PdPtTe<sub>2</sub> in Pmmm, uniaxial strain ∥ [001]: +1.5% by DFT (PBEsol) → electronic density of states near the Fermi level (within about 0.2 eV) 0.217 states/eV per atom, average electron speed at the Fermi level 4.564 10⁵ m/s, energy relative to the unstrained structure 1.185 meV per atom, uniaxial stress σ (positive in tension) 0.935 GPa
MnFeNi<sub>6</sub> in P4/mmm, +1% (001) biaxial strain, out-of-plane dimension fixed by DFT (PBEsol) → electronic density of states near the Fermi level (within about 0.2 eV) 0.774 states/eV per atom, spin polarisation of the electronic states near the Fermi level -33.30 %, highest spin moment of any atom 3.280 μ_B, energy relative to the unstrained structure 2.935 meV per atom, direction-averaged in-plane stress σ<sub>ip</sub> (positive for tension) 4.409 GPa
LaIr<sub>2</sub>Si<sub>2</sub> in P4/nmm, uniaxial strain ∥ [001]: +2% by DFT (PBE) (remark: doubtful) → electronic density of states near the Fermi level (within about 0.2 eV) 0.623 states/eV per atom
TaVS<sub>5</sub> in Pm, pressure: 9 GPa by DFT (PBE) → electronic density of states near the Fermi level (within about 0.2 eV) 0.382 states/eV per atom
VWC in Pmn2<sub>1</sub> by revPBE → electronic density of states near the Fermi level (within about 0.2 eV) 0.536 states/eV per atom
TaCdSe<sub>2</sub> in P-6m2 by r2SCAN meta-GGA → electronic density of states near the Fermi level (within about 0.2 eV) 0.550 states/eV per atom, average electron speed at the Fermi level 4.465 10⁵ m/s
In2S2Te in I4/mmm by DFT (PBE) → electronic density of states near the Fermi level (within about 0.2 eV) 0.770 states/eV per atom
OsIrS<sub>4</sub> in P2/m by r2SCAN meta-GGA → electronic density of states near the Fermi level (within about 0.2 eV) 0.847 states/eV per atom
ordered Ti<sub>0.5</sub>Zr<sub>0.5</sub>Te<sub>2</sub> in P2/m, uniaxial strain ∥ [010]: +1.2% by DFT-LDA (remark: doubtful) → electronic density of states near the Fermi level (within about 0.2 eV) 0.377 states/eV per atom
ordered NiGe<sub>0.5</sub>Si<sub>0.5</sub> in Pmn2<sub>1</sub> by DFT-LDA → electronic density of states near the Fermi level (within about 0.2 eV) 0.287 states/eV per atom
Hf<sub>2</sub>TiC<sub>2</sub>O in I4/mmm, in the Hf<sub>2</sub>TiN<sub>2</sub>O lattice by rev-vdW-DF2+U → electronic density of states near the Fermi level (within about 0.2 eV) 0.293 states/eV per atom
ZrSeTe, free-standing 2D crystal, biaxially strained in plane by +1% by DFT (PBE) (remark: doubtful) → electronic density of states near the Fermi level (within about 0.2 eV) 0.173 states/eV per atom